Calculated properties

| crystal | space group | case | method | remark | result |
|---|---|---|---|---|---|
| surface reaction Ta((CH$_{3}$)$_{3}$CN)(NH$_{2}$)(ads) → Ta(NH$_{2}$)(ads) + (CH$_{3}$)$_{3}$CN(ads) on N-terminated ε-TaN(10$\bar{1}$1) | - | - | optB88-vdW//rev-vdW-DF2 | this method puts whole depositions too far uphill | energy change of the surface reaction, each species adsorbed on its own 0.27 eV |
| O dangling bond (backed by one Si) with added H near the interface of SiO2 on Si(001) (model 3) | - | a-SiO$_{2}$ side of interface 1, d = 5.4 Å | DFT (r2SCAN) | one site in one model; a lower structure may be missing; the same calculation in HSE06 missed its lab check | binding energy (positive if bound) relative to interstitial H 5.4 Å into the amorphous SiO2 (Fermi level at the VBM of Si) 3.50 eV; binding energy (positive if bound) relative to interstitial H 5.4 Å into the amorphous SiO2 (Fermi level at mid-gap of Si) 3.50 eV; binding energy (positive if bound) relative to interstitial H 5.4 Å into the amorphous SiO2 (Fermi level at the CBM of Si) 3.50 eV |
| amorphous Al$_{2}$O$_{3}$ surface with an OH density of 7.2 nm⁻² | - | reaction O-H* + MoCl5 → O-MoCl4* + HCl at a full inhibitor layer of dichlorodimethylsilane (bound by SiMe2Cl2 + H* → SiC2H6Cl* + HCl; 3.6 per nm²), surface cell area 1.11 nm² | rev-vdW-DF2//r²SCAN+rVV10 | not checked against measurements; from a constrained structure, not a true saddle; one patch of a glass that a learned potential made; the slab has a lower form | transition-state energy relative to the separated reactants 4.28 eV; E$_{a}$ from the adsorbed state 4.74 eV; change in transition-state energy due to the inhibitor (inhibited − uninhibited, most favorable site on each) 5.29 eV |
| H transfer to the surface (H$_{2}$O* → OH* + H*) on the Al-terminated RuAl(100) slab with a preadsorbed O layer of 20.5 atoms nm⁻² | - | supercell area of 1.07 nm² | harmonic transition-state theory on optB88-vdW//rev-vdW-DF2 | the same calculation in rev-vdW-DF2 missed its lab check on clean surfaces' barriers; the surface itself rearranges; the layer has a lower arrangement that the search missed; the barrier may be too high, as the path starts above the reactants' lowest state; the layer rearranges into a higher form than its reference, and a lower one may exist; may include a further rebuilding of the surface | log10 of the rate constant of the forward reaction in s⁻¹ at 200 °C -7.3; log10 of the rate constant of the forward reaction in s⁻¹ at 300 °C -3.7; log10 of the rate constant of the forward reaction in s⁻¹ at 400 °C -1.2 |
| the gas-phase reaction TaCl5(py) → TaCl5 + pyridine | - | py: pyridine | PBE0-D3(BJ) | not checked against measurements | bond dissociation enthalpy at 298 K 116.6 kJ/mol; entropy of reaction at 298 K and 1 bar 172 J/(mol K) |
| the aqueous cleavage of the W-O bond of WO2(OH)-OWO2OH (a cluster model of WO3) by acetic acid | - | 3 further explicit waters, etchant at 1 mol/L, a path on which the metal first binds the new group | LC-ωPBE-D3(BJ)/SMD//B3LYP-D4 | this method missed its lab check; the change with temperature is unreliable; rough, as its top isn't a saddle; the metal has fewer neighbors than in many solids, so may react far more easily than its film; the metal may hold too few waters; ωB97M-V's barriers on metals are below measured ones; forms with a further bridge, which can be much lower, were left out | base-10 logarithm of the per-bond Eyring rate in s⁻¹ at 80 °C and an etchant concentration of 1 mol L⁻¹ 4.9 |
| Ru | No. 194 | Zr_Ru at the (0001) I1 stacking fault | DFT (r2SCAN) | - | Bader charge on Zr at the site closest to the fault plane 1.58 e; nearest-neighbour distance of Zr at the site closest to the fault plane 2.731 angstrom; Q$_{Bader}$(Zr), far from the fault 1.57 e; distance between Zr and its closest neighboring atom, far from the fault 2.707 angstrom; V$_{rel}$ (far from the fault) 6.8 Å^3 |
| monoclinic HfO2 | P21/c | Be on Hf's site, charge -2, atom: Hf with 7 O at 2.02 to 2.28 Å and 1 Be at 2.61 Å, 2.6 Å from the defect | HSE06 ΔSCF on r²SCAN geometries | such values missed their lab check, which had only other elements; the frozen core may make Hf's shifts 10 to 20% too large | ΔBE(Hf 4f) vs. defect-free bulk -0.34 eV |
| non-crystalline Si$_{3}$N$_{4}$ with 4.3 surface NH$_{2}$ and 4.3 surface NH per square nanometer | - | reaction Hf(NMe2)4 → HfC8H24N4* (in which the surface's N-Si bond parts; Hf(NMe2)4 = tetrakis(dimethylamido)hafnium), surface cell area 1.16 nm² | rev-vdW-DF2//r²SCAN+rVV10 | not checked against measurements; its edge-sharing tetrahedra may be unusually reactive; one patch of a glass that a learned potential made; other bonds change too; the slab has a lower form | annealed-surface reaction energy, separated reactants to adsorbed products -1.85 eV |
| H_i in a-In-Ga-Zn-O (In:Ga:Zn = 3:2:1) | - | 174-atom supercell, sample 4 | r²SCAN + transition-state theory | a learned potential made the glass; the activation energy is too high, to judge by measurements | log D (base 10, D in cm²/s) for the +1 charge state at 100 °C -17.0; log D (base 10, D in cm²/s) for the +1 charge state at 200 °C -13.9; log D (base 10, D in cm²/s) for the +1 charge state at 300 °C -11.9; log D (base 10, D in cm²/s) for the +1 charge state at 400 °C -10.5 |
| zinc-blende BAs | - | boron-site vacancy, ground-state structure at each charge state q | DD-r²SCAN | not checked against measurements | lowest principal value of the force dipole tensor at defect charge q = -2, Fermi level at the top of the valence band (positive when it dilates the crystal) -8.6 eV; middle eigenvalue of the elastic dipole tensor, charge state -2, E$_{F}$ at the valence band maximum (positive for lattice expansion) 1.8 eV; P$_{1}$ in the -2 charge state for E$_{F}$ = E$_{v}$ (elastic dipole principal values ordered P$_{1}$ ≥ P$_{2}$ ≥ P$_{3}$, positive for dilatation of the crystal) 2.7 eV |
| DB_In (back bonds to 2 As + 1 O) near the HfO$_{2}$/InAs interface on the In-terminated (001) face of InAs | - | 0.3 Å into the InAs from interface 1, the upper cation-terminated (001) face of InAs against HfO2, total charge 0, reaction: In• + HF → In-F + H | RPBE + transition-state theory with a kT/h prefactor | one path at one site in one model; the released atom ends up bonded, not free; not checked against measurements | lg(k$_{f}$/s⁻¹), ZPE-corrected, at 125 °C 8.9; lg(k$_{f}$/s⁻¹), ZPE-corrected, at 400 °C 10.8; log10(k$_{rev}$/s⁻¹) with zero-point energy correction at 125 °C 4.4; log10(k$_{rev}$/s⁻¹) with zero-point energy correction at 400 °C 8.1 |
| gas-phase reaction e + SnF$_{2}$(OH)$_{2}$ → OH⁺ + SnF$_{2}$(OH) + 2e | - | - | B2GP-PLYP-D3(BJ)//ωB97X-D3(BJ) | not checked against measurements | thermodynamic threshold energy at 0 K 16.60 eV |
| clean (110) surface of tungsten | - | reaction Mo(NtBu)2(NMe2)2 → Mo(NtBu)(NMe2)2* + NtBu* (Mo(NtBu)2(NMe2)2 = bis(tert-butylimido)bis(dimethylamido)molybdenum) at a full inhibitor layer of ethanol (bound by EtOH → C2H5O* + ½ H2; 6.7 per nm²), less one molecule per cell,, lateral cell area 1.48 nm², under 10 Pa of gas | transition-state theory on rev-vdW-DF2//r²SCAN+rVV10 | not checked against measurements; from a constrained structure, not a true saddle; its electronic state is in doubt; the final products' energy is unknown; the reference layer relaxed to a lower form; with estimated vibrations | log10 of the net rate per site in s⁻¹ at 150 °C, for this reaction in the absence of competing ones -71.3; log10 of the net rate per site in s⁻¹ at 250 °C, for this reaction in the absence of competing ones -58.9; log10 of the net rate per site in s⁻¹ at 350 °C, for this reaction in the absence of competing ones -50.5 |
| GaN(0001), with NH2 on three in four of the top Ga atoms and NH3 on the rest | - | band of the N-H stretch of hydrogen-bonded NH3 bonded to Ga (the 2nd highest in wavenumber of 3 such; 3 modes per cell), 1.0 nm² cell | DFT (PBEsol) | not checked against measurements; the slab has an unscreened polarization field; rough, from few k-points | in-plane IR intensity per cell (x + y) 3900 km/mol |
| cyclo[CH2CH2CHCHCH] adsorbed on Mo(110) | - | - | rev-vdW-DF2 | this method missed its lab check | formation energy w.r.t. CH$_{4}$(g) + H$_{2}$(g) 3.40 eV |
| Zr-substituted anatase TiO$_{2}$ (1 Zr on Ti sites per 8 formula units) | - | epitaxial (001) film, -2% in-plane biaxial strain, P2 symmetry | DFT (PBEsol) | not checked against measurements; its symmetry isn't settled; a negative frequency is imaginary | lowest non-acoustic phonon frequency at the gamma point (24-atom cell, LO-TO splitting omitted) -7 cm^-1; max. optical phonon freq. at Γ (24-atom cell, no NAC) 859 cm^-1 |
| low-density amorphous InGaZnO$_{4}$ (4.75 g/cm³) | - | O atom (bonded to 2 Ga and 1 Zn; 3.70 Å from the defect) at an O vacancy holding one H (charge +1; as H on metal; the missing O was bonded to 3 In; nearest metals In at 1.9 Å, In at 2.1 Å, In at 2.1 Å, Zn at 3.2 Å and Zn at 3.4 Å) | DFT (r2SCAN) | such values missed their lab check; a learned potential made the glass | ¹⁷O NMR quadrupolar coupling parameter C_Q 5.04 MHz; quadrupole asymmetry parameter η 0.41 |
| non-crystalline Ga-Zn oxide of metal composition Ga:Zn = 2:1 | - | 96 O atoms, quenched structure 1, no defects | HSE06 on r²SCAN geometries | such values missed their lab check; a learned potential made the glass | mean absolute C_Q(¹⁷O) (all sites) 4.92 MHz; ⟨abs(C_Q)⟩ of ¹⁷O over the 78 sites with 3 metal–O bonds each 5.30 MHz; ⟨abs(C_Q)⟩ of ¹⁷O over the 17 sites with 4 metal–O bonds each 3.14 MHz |
| pair of neutral Nb and Sb atoms in vacuum | - | lowest electronic state found, unrestricted calculation | scalar-relativistic LDA | unlike r2SCAN's | number of unpaired electrons (n$_{α}$ − n$_{β}$) at r = 0.4 Å 0.00; number of unpaired electrons (n$_{α}$ − n$_{β}$) at r = 0.45 Å 0.00 |
| interstitial Cd in amorphous SiO$_{2}$ | - | charge state +2, E$_{F}$ at midgap, averaged over the lowest-energy site of each cell | PBEsol on r²SCAN geometries | not checked against measurements; a learned potential made the glass | E$_{sol}$ (ref. bulk Cd) 3.19 eV; solution energy relative to an isolated Cd atom 2.00 eV |
| an O vacancy with added 2 F near the interface of amorphous Al2O3 on amorphous SiO2 | - | 0.6 Å into the amorphous Al2O3 from interface 1 | hybrid DFT (HSE06) | one site in one model; not checked against measurements | energy released on binding 2 free F atoms at constant charge 0 10.30 eV; E$_{B}$ (positive = exothermic binding) from 2 atomic F, midgap E$_{F}$ in a-Al$_{2}$O$_{3}$ 10.30 eV; binding energy against dissociation into 2 free F atoms (positive = bound), at E$_{F}$ = E$_{C}$ of amorphous Al$_{2}$O$_{3}$ 10.30 eV |
| Al(CH$_{3}$CH(CH$_{2}$)CH$_{3}$)F$_{2}$ adsorbate on Al$_{3}$Ta(110) with Al termination | - | - | RPBE//rev-vdW-DF2 | the same calculation in rev-vdW-DF2 missed its lab check on binding energies | harmonic Gibbs free energy of adsorption at 10 Pa and 200 °C 0.11 eV; harmonic Gibbs free energy of adsorption at 10 Pa and 300 °C 0.40 eV; harmonic Gibbs free energy of adsorption at 10 Pa and 400 °C 0.68 eV |
| Ti$_{3}$AlC(001)/m-HfO$_{2}$(001)/Ti$_{3}$AlC(001) stack | - | mean line of the regular Hf atoms 3 to 5.5 Å from the metal in the monoclinic HfO2(001) in a stack | PBEsol on r²SCAN geometries | one small model of the interface; the frozen core made Hf's shifts 21% too large in test molecules | standard deviation of the site-resolved initial-state Hf 4f XPS shifts 0.20 eV |